Simulation summary

Q: What does DD-PBE0 give for chlorine substituting for oxygen in amorphous indium gallium zinc oxide (In:Ga:Zn = 1:2:1) (at an O site originally bonded to Ga at 1.85 Å, Zn at 1.94 Å, In at 2.27 Å) (remark: a learned potential made the glass; not checked against measurements; one site in one model)?
A: The (−1/+1) thermodynamic transition level below the conduction band edge is -0.27 eV.

Q: What does HISS give for nitrogen substituting for oxygen in amorphous indium gallium zinc oxide (In:Ga:Zn = 2:1:3) (at an O site originally bonded to Ga at 1.78 Å, Zn at 1.88 Å, Zn at 1.97 Å) (remark: a learned potential made the glass; not checked against measurements, and a related check on crystals missed; one site in one model)?
A: The (−1/+1) thermodynamic transition level below the conduction band edge is 0.73 eV and the (−1/+1) thermodynamic transition level above the valence band edge is 2.42 eV.

Q: What does DD-PBE0 give for nitrogen substituting for oxygen in amorphous InGaZnO4 with a low density of 5.24 g/cm³ (at an O site originally bonded to Ga at 1.81 Å, Ga at 1.85 Å, Zn at 2.01 Å) (remark: a learned potential made the glass; not checked against measurements, and a related check on crystals missed; one site in one model; may include the glass's own relaxation; includes a lasting rearrangement of the glass)?
A: The (−1/+1) thermodynamic transition level below the conduction band edge is 1.46 eV and the (−1/+1) thermodynamic transition level above the valence band edge is 2.28 eV.

Q: What does HISS give for O vacancy in amorphous Ga–Zn–O with a cation ratio Ga:Zn of 1:2 (156-atom sample no. 1) (remark: a learned potential made the glass; not checked against measurements)?
A: The E_c − E(+2/0), lowest-energy site for each charge state is 0.33 eV.

Q: What does r2SCAN give for interstitial oxygen in amorphous gallium zinc oxide (Ga:Zn = 2:1) (at a site where it rests at charge 0 as a peroxide ion, with O bonded to Ga at 1.86 Å, Ga at 1.92 Å, and O bonded to Ga at 2.04 Å, Zn at 2.11 Å) (remark: a learned potential made the glass; not checked against measurements, and a related check on crystals missed; a single hole may be bound too weakly; one site in one model; a lower form of another sort isn't counted; the holes would rather be in the valence band)?
A: The (−2/−1) thermodynamic transition level below the conduction band edge is 1.63 eV and the (−2/−1) thermodynamic transition level above the valence band edge is -0.08 eV.

Task: estimate the HSE06 result for an O vacancy in amorphous In-Ga oxide (In:Ga = 1:2) (mean over 3 sites with 2 In + 2 Ga around the O site) (remark: a learned potential made the glass; not checked against measurements; the RPA puts such levels lower in energy; some of its traps are shallow in r2SCAN, and may ionise in a larger cell).
Answer: thermodynamic +2/0 transition level measured down from the CBM, both charges on a single site 0.28 eV

Task: estimate the HSE06 result for (O2)_i in a-InZnO (In:Zn = 2:1) (at a site beside a void where it rests at charge 0 as a triplet O2 molecule, with O bonded to no metal, and O bonded to no metal) (remark: a learned potential made the glass; not checked against measurements, and a related check on crystals missed; one site in one model).
Answer: (−2/0) thermodynamic transition level below the conduction band edge 0.64 eV, (−1/0) thermodynamic transition level below the conduction band edge 0.75 eV and (−2/−1) thermodynamic transition level below the conduction band edge 0.53 eV

Q: What does r2SCAN give for a peroxo defect of charge +2 arising from hole self-trapping in noncrystalline In-Zn oxide (In:Zn molar ratio 1:1) (on atoms within a few Å of an O site at the top of the valence band, originally bonded to Zn at 1.97 Å, Zn at 2.05 Å, In at 2.15 Å, In at 2.19 Å) (remark: a learned potential made the glass; not checked against measurements, and a related check on crystals missed; a single hole may be bound too weakly; one site in one model; includes a lasting rearrangement of the glass; a lower form of another sort isn't counted)?
A: The (+1/+2) thermodynamic transition level below the conduction band edge is 0.58 eV and the (+1/+2) thermodynamic transition level above the valence band edge is 0.42 eV.

Q: What does HSE06 give for nitrogen substituting for oxygen in amorphous indium gallium zinc oxide (In:Ga:Zn = 1:3:2) (at an O site originally bonded to Ga at 1.79 Å, Zn at 1.94 Å, Zn at 2.10 Å, In at 2.41 Å) (remark: a learned potential made the glass; not checked against measurements, and a related check on crystals missed; the RPA puts such levels lower in energy; one site in one model; includes a lasting rearrangement of the glass)?
A: The (−1/+1) thermodynamic transition level below the conduction band edge is 0.92 eV.

Q: What does DD-PBE0 give for molecular O2 trapped interstitially in an amorphous In/Ga/Zn oxide, In:Ga:Zn = 1:4:1 (at a site beside a void where it rests at charge 0 as a triplet O2 molecule, with O bonded to no metal, and O bonded to no metal) (remark: a learned potential made the glass; not checked against measurements, and a related check on crystals missed; one site in one model)?
A: The (−2/0) thermodynamic transition level below the conduction band edge is 1.28 eV, the (−1/0) thermodynamic transition level below the conduction band edge is 1.45 eV and the (−2/−1) thermodynamic transition level below the conduction band edge is 1.11 eV.

Task: estimate the HSE06 result for O vacancy in amorphous In–Ga–Zn–O with a cation ratio In:Ga:Zn of 10:1:1 (mean over 4 sites with 2 In + 1 Ga around the O site) (remark: a learned potential made the glass; not checked against measurements; the RPA puts such levels lower in energy; leaves out sites that trap nothing; some of its traps are shallow in r2SCAN, and may ionise in a larger cell).
Answer: (0/+2) thermodynamic transition level below the conduction band edge -0.72 eV, thermodynamic transition level ε(+2/0) measured downwards from the CBM, after any downhill hop in each charge state -0.91 eV and thermodynamic +2/0 transition level measured down from the CBM, both charges on a single site -0.24 eV

Task: estimate the r2SCAN result for N on O's site in amorphous In-Ga oxide (In:Ga = 1:1) (at an O site originally bonded to In at 2.05 Å, In at 2.06 Å, In at 2.09 Å) (remark: a learned potential made the glass; not checked against measurements, and a related check on crystals missed; the RPA puts such levels lower in energy; one site in one model).
Answer: (−1/+1) thermodynamic transition level below the conduction band edge 0.16 eV

Task: estimate the HISS result for amorphous indium gallium zinc oxide (In:Ga:Zn = 5:1:3 in atomic ratio) with interstitial oxygen (at a site where it rests at charge 0 as a peroxide ion, with O bonded to Ga at 1.87 Å, In at 2.20 Å, and O bonded to Zn at 1.98 Å, Zn at 2.07 Å) (remark: a learned potential made the glass; not checked against measurements, and a related check on crystals missed; one site in one model).
Answer: (−2/0) thermodynamic transition level below the conduction band edge 0.94 eV and (−2/0) thermodynamic transition level above the valence band edge 2.13 eV

Q: What does HISS give for an O vacancy in amorphous Ga2O3 (mean over sites) (remark: a learned potential made the glass; not checked against measurements)?
A: The (0/+2) thermodynamic transition level below the conduction band edge is 0.94 eV, the thermodynamic transition level ε(+2/0) measured downwards from the CBM, after any downhill hop in each charge state is 0.74 eV and the thermodynamic +2/0 transition level measured down from the CBM, both charges on a single site is 1.11 eV.

Q: What does DD-PBE0 give for (O2)_i in a-InZnO (In:Zn = 1:2) (at a site beside a void where it rests at charge 0 as a triplet O2 molecule, with O bonded to In at 2.38 Å, and O bonded to In at 2.57 Å) (remark: a learned potential made the glass; not checked against measurements, and a related check on crystals missed; one site in one model)?
A: The (−2/0) thermodynamic transition level below the conduction band edge is 0.76 eV, the (−1/0) thermodynamic transition level below the conduction band edge is 1.24 eV and the (−2/−1) thermodynamic transition level below the conduction band edge is 0.28 eV.

Task: estimate the HISS result for O vacancy in amorphous In–Ga–Zn–O with a cation ratio In:Ga:Zn of 4:1:1 (mean over sites) (remark: a learned potential made the glass; not checked against measurements; leaves out sites that trap nothing, so probably too deep for the whole film; some of its traps are shallow in r2SCAN, and may ionise in a larger cell).
Answer: (0/+2) thermodynamic transition level below the conduction band edge -0.11 eV, thermodynamic transition level ε(+2/0) measured downwards from the CBM, after any downhill hop in each charge state -0.35 eV and thermodynamic +2/0 transition level measured down from the CBM, both charges on a single site 0.07 eV